Simulation summary

V_O–N complex near the a-La$_2$O$_3$/a-SiO$_2$ interface, 1.8 Å into the a-La$_2$O$_3$ from interface 1 / hybrid DFT (HSE06) (remark: one site in one model; a metastable level; includes a wider rearrangement of the stack; this method missed its lab check) / +2/+1 trap level above the valence band edge of amorphous La$_2$O$_3$ 2.29 eV / +1/0 trap level above the valence band edge of amorphous La$_2$O$_3$ 3.07 eV
O vacancy with 2 added H atoms near the amorphous La$_2$O$_3$/amorphous HfO$_2$ interface, 0.5 Å into the a-HfO$_2$ from interface 1 / DFT (r2SCAN) (remark: one site in one model; a metastable level in HSE06; the glass itself may hold the carrier; the same calculation in HSE06 missed its lab check) / 0/-1 trap level above the valence band edge of amorphous La$_2$O$_3$ 3.67 eV / -1/-2 trap level above the valence band edge of amorphous La$_2$O$_3$ 3.52 eV